First-principles data

## rutile TiO2 [P42/mnm], vacancy of O, charge +1, spin 1/2, about Cs symmetry, nucleus: Ti with 6 O at 1.99 to 2.05 Å, with the most spin
r2SCAN on HSE06 geometries results
remark: not checked against measurements; the defect's images may have set the spin's place; its structure isn't quite that of the measured centre
C_Q(⁴⁷Ti): 19.9 MHz